According to PBEsol, Mg2CaAs2 (space group P-3m1, no. 164) has a lowest optical phonon frequency at Γ (imaginary shown as negative) of 110.5 cm-1, an average κL at room temperature of 5.818 W m-1 K-1, a κph(300 K) perpendicular to the c axis of 6.068 W m-1 K-1, a lattice contribution to the c-axis thermal conductivity at room temperature of 5.318 W m-1 K-1 and an orientation-averaged phonon thermal conductivity at room temperature for isotopically pure material of 5.885 W m-1 K-1. At the PBEsol level, AlPSe4 (space group I-4, no. 82) shows a lowest optical phonon frequency at Γ (imaginary shown as negative) of 55.18 cm-1, an average κL at room temperature of 2.133 W m-1 K-1, a κph(300 K) perpendicular to the c axis of 1.936 W m-1 K-1, a lattice contribution to the c-axis thermal conductivity at room temperature of 2.527 W m-1 K-1, an orientation-averaged phonon thermal conductivity at room temperature for isotopically pure material of 2.166 W m-1 K-1 and an orientationally averaged electronic relative permittivity εr,∞ of 7.307. According to PBE, Al4P3As (space group R3m, no. 160) has a lowest optical phonon frequency at Γ (imaginary shown as negative) of 71.50 cm-1. At the PBE level, Na2O (space group Fm-3m) (-3% uniaxial strain along [001]) shows an electron band mass of 0.33 mₑ. According to PBEsol, TaSiC2 (space group P3m1, no. 156) (remark: without LO-TO splitting) has a highest phonon wavenumber at q = 0 (without LO–TO splitting) of 730 cm-1. At the PBEsol level, AlGa2N3 (space group P3m1, no. 156) (biaxially strained by +3% in the (0001) plane) shows a unit-cell parameter a of 3.249 Å, a lattice constant c of 7.632 Å, a crystallographic density Dx of 4.962 g cm⁻³, an average distance from each atom to its closest neighbor of 1.936 Å, a minimum distance from N to its nearest neighbors of 1.894 Å and a longest N–X distance (X = first-shell neighbor) of 1.979 Å. At the PET-OMAD-S (machine-learned potential) level, ScLaAs2 (space group P4/mmm, no. 123) shows a bulk modulus K of 64 GPa. At the PBEsol level, Zn2SeTe (space group P-4m2, no. 115) shows a unit-cell parameter a of 4.147 Å, a lattice constant c of 5.840 Å, a crystallographic density Dx of 5.576 g cm⁻³, an average distance from each atom to its closest neighbor of 2.507 Å, a minimum distance from Zn to its nearest neighbors of 2.476 Å and a longest Zn–X distance (X = first-shell neighbor) of 2.599 Å. At the PBEsol level, Mg2CaSb2 (space group P-3m1, no. 164) shows a calculated direct gap Eg,dir of 1.363 eV. At the PBEsol level, B2AsSb (space group P-4m2, no. 115) (biaxially strained by -0.75% in the (001) plane) shows a lowest optical phonon frequency at Γ (imaginary shown as negative) of 153.0 cm-1, an average κL at room temperature of 301.9 W m-1 K-1, a κph(300 K) perpendicular to the c axis of 349.1 W m-1 K-1, a lattice contribution to the c-axis thermal conductivity at room temperature of 207.6 W m-1 K-1 and an orientation-averaged phonon thermal conductivity at room temperature for isotopically pure material of 391.4 W m-1 K-1. According to LAK, rhombohedral perovskite NbKO3 has an electron band mass of 1.14 mₑ. According to PBEsol, SnO2 (space group I-42d, no. 122) has a crystallographic density Dx of 3.796 g cm⁻³, an average distance from each atom to its closest neighbor of 1.955 Å, a unit-cell parameter a of 5.791 Å, a lattice constant c of 7.862 Å and a mean Sn-site bond distance (CN = 4) of 1.955 Å. Measurements on SnO2 (rutile, P42/mnm) find a density of 6.85 g/cm³.